DFT results

Calculations on a Ga_Si center (site 2 of 4) in NiPd3Si4 in Pm, No. 6 (1 in 16) with HSE06 hybrid DFT yield a ΔE_sub of -0.36 eV. Calculations on a Bi_Sn center in In2O6SnZn in R3, No. 146 (1 in 7) with r²SCAN+rVV10 (remark: doubtful: it includes the strain energy of another functional's geometry) yield a ΔE_sub of 3.04 eV. With SG4, we obtain for a B_N center (3-fold site) in h-ditungsten trinitride (1 in 24) (remark: doubtful: it includes the strain energy of another functional's geometry) a ΔE_sub of -3.58 eV. Calculations on an Ag_In center in rock-salt indium(III) arsenide in Fm-3m, No. 225 (1 in 16) with rev-vdW-DF2 (remark: doubtful: it includes the strain energy of another functional's geometry) yield a ΔE_sub of 0.74 eV. With HSE06+D3(BJ), we obtain for an In_Mo center in Mo2Se8TaW in Imm2, No. 44 (1 in 4) (remark: doubtful: it includes the strain energy of another functional's geometry) a ΔE_sub of 4.89 eV. With MACE-MPA-0 (machine-learned potential), we obtain for an In_Pt center (site 1 of 2) in Pt2Se10Sn2Ti in P3m1, No. 156 (1 in 6) (remark: doubtful: it includes the strain energy of another functional's geometry) a ΔE_sub of 0.13 eV. With PET-OMat-S (machine-learned potential), we obtain for a Li_In center in wurtzite indium(III) phosphide in P63mc, No. 186 (1 in 18) a ΔE_sub of 1.06 eV. With r²SCAN+rVV10, we obtain for a P_S center in CuK2S4V in Fddd, No. 70 (1 in 16) a ΔE_sub of 2.43 eV. Calculations on Se substituting for Br in Rb2PtBr2I4 in I4/mmm (1 in 8) with r²SCAN+D3(BJ) yield a ΔE_sub of 1.93 eV. Calculations on an Ag_Cu center in CuS4Sn2 in I41/amd, No. 141 (1 in 4) with r2SCAN meta-GGA (remark: doubtful: it includes the strain energy of another functional's geometry) yield a ΔE_sub of 0.41 eV. Calculations on Zn substituting for Li in Li2CuAs in P-3m1 (1 in 36) with HSE06 hybrid DFT yield a ΔE_sub of 1.67 eV. With HSE06 hybrid DFT, we obtain for Cd substituting for Pd (next to 6 Au and 6 Pd) in Pd5Au6 in C2/m (1 in 15) a ΔE_sub of -1.18 eV. Calculations on a Bi_Ge center in Ag2GeIn2Se6 in Cc, No. 9 (1 in 4) with r2SCAN meta-GGA yield a ΔE_sub of 1.77 eV. Calculations on a P_O center in α-cristobalite germania (1 in 16) with r²SCAN+rVV10 yield a ΔE_sub of 4.56 eV. With MS1, we obtain for a P_O center (site 2 of 2) in Ca2MgO3 in Immm, No. 71 (1 in 15) (remark: doubtful: it includes the strain energy of another functional's geometry) a ΔE_sub of 6.56 eV. With DFT-LDA, we obtain for a W_Sc center (next to 2 As and 3 S) in As4S3Sc8 in C2/m, No. 12 (1 in 16) (remark: doubtful: it includes the strain energy of another functional's geometry) a ΔE_sub of 4.40 eV. Calculations on vanadium on the Si site in hexagonal yttrium disilicide (1 in 24) with SevenNet-l3i5 (machine-learned potential) yield a ΔE_sub of 0.06 eV. Calculations on a Pb_Sn center (3-fold site) in AgCl6Sn2Tl in P1, No. 1 (1 in 6) with DFT (PBEsol) yield a ΔE_sub of -0.30 eV. With r2SCAN meta-GGA, we obtain for Cu substituting for In in spinel CdIn2O4 in Fd-3m (1 in 8) a ΔE_sub of 3.58 eV. Calculations on an Al_Ta center in tantalum(IV) sulfide in R-3m, No. 166 (1 in 8) with HSE06+D3(BJ) (remark: doubtful: it includes the strain energy of another functional's geometry) yield a ΔE_sub of 0.60 eV. Calculations on a Zr_Pt center (next to 3 Pt and 3 Te) in mitrofanovite Pt3Te4 (1 in 12) with r²SCAN+SOC (remark: doubtful: it includes the strain energy of another functional's geometry) yield a ΔE_sub of -1.12 eV. With TM, we obtain for an As_Te center (site 1 of 2) in SSeTeZn3 in Pm, No. 6 (1 in 4) (remark: doubtful: it includes the strain energy of another functional's geometry) a ΔE_sub of 1.05 eV. With r2SCAN meta-GGA, we obtain for Ag substituting for Cu in Ca3Ni4Cu4 in I-42m (1 in 12) a ΔE_sub of 0.08 eV. With PET-OMat-S (machine-learned potential), we obtain for a Nb_Ti center in AlPtRuTi in P4mm, No. 99 (1 in 8) a ΔE_sub of 1.37 eV.